{"formula": "(0 0 1) CuNi₂Ti surface", "sg": "Pmmn", "case": "t_film = 8.7 Å", "xc": "r2SCAN", "mean nearest-neighbor separation [Å]": 2.451, "distance between the top and bottom atomic planes of the slab [Å]": 6.973, "minimum distance between any two atoms [Å]": 2.441}
{"formula": "(1 0 0) PdLaGeN surface", "sg": "P4/nmm", "case": "t_film = 7.9 Å", "xc": "r2SCAN", "mean nearest-neighbor separation [Å]": 2.169, "distance between the top and bottom atomic planes of the slab [Å]": 6.458, "minimum distance between any two atoms [Å]": 1.894}
{"formula": "In2PSb", "sg": "I-42d", "case": "(110) surface, 8.8 Å film", "xc": "HSE06", "mean nearest-neighbor separation [Å]": 2.606, "distance between the top and bottom atomic planes of the slab [Å]": 7.280, "minimum distance between any two atoms [Å]": 2.510}
{"formula": "(1 1 0) BiSrF₅ surface", "sg": "C2/c", "case": "t_film = 8.4 Å", "xc": "HSE06", "mean nearest-neighbor separation [Å]": 2.273, "distance between the top and bottom atomic planes of the slab [Å]": 7.117, "minimum distance between any two atoms [Å]": 2.106}
{"formula": "ullmannite-type IrSbSe", "sg": "P213", "case": "(001) surface, 12.4 Å film", "xc": "HSE06", "mean nearest-neighbor separation [Å]": 2.503, "distance between the top and bottom atomic planes of the slab [Å]": 10.85, "minimum distance between any two atoms [Å]": 2.366}
{"formula": "(0 0 1) CoRb₂F₄ surface", "sg": "I4/mmm", "case": "t_film = 20.5 Å", "xc": "r2SCAN", "mean nearest-neighbor separation [Å]": 2.265, "distance between the top and bottom atomic planes of the slab [Å]": 17.70, "minimum distance between any two atoms [Å]": 1.996}
{"formula": "(10-10) Ni₃Mg₂As surface", "sg": "P6₃/mmc", "case": "t_film = 8.6 Å", "xc": "r2SCAN", "mean nearest-neighbor separation [Å]": 2.444, "distance between the top and bottom atomic planes of the slab [Å]": 7.259, "minimum distance between any two atoms [Å]": 2.260}
{"formula": "La3Pd2Si2N3", "sg": "I4/mmm", "case": "(100) surface, 3.9 Å film", "xc": "r2SCAN", "mean nearest-neighbor separation [Å]": 2.100, "distance between the top and bottom atomic planes of the slab [Å]": 2.795, "minimum distance between any two atoms [Å]": 1.776}
{"formula": "(0 0 1) RuNb₂Ta₂ surface", "sg": "I4/mmm", "case": "t_film = 16.3 Å", "xc": "r2SCAN", "mean nearest-neighbor separation [Å]": 2.785, "distance between the top and bottom atomic planes of the slab [Å]": 14.64, "minimum distance between any two atoms [Å]": 2.773}
{"formula": "Ga₄Se₃S", "sg": "Cm", "case": "ultrathin sheet, thickness 1 layer", "xc": "r2SCAN+D3(BJ)", "mean nearest-neighbor separation [Å]": 2.407, "geometric thickness (center to center of the outermost atoms) [Å]": 4.798, "a-axis length [Å]": 3.709, "b [Å]": 6.417}
{"formula": "Sc2RuNi", "sg": "P4/mmm", "case": "(110) surface, 13.5 Å film", "xc": "r2SCAN", "mean nearest-neighbor separation [Å]": 2.673, "distance between the top and bottom atomic planes of the slab [Å]": 11.30, "minimum distance between any two atoms [Å]": 2.575}
{"formula": "(11-20) Cd₂SSe surface", "sg": "P3m1", "case": "t_film = 8.4 Å", "xc": "r2SCAN", "mean nearest-neighbor separation [Å]": 2.527, "distance between the top and bottom atomic planes of the slab [Å]": 6.987, "minimum distance between any two atoms [Å]": 2.465}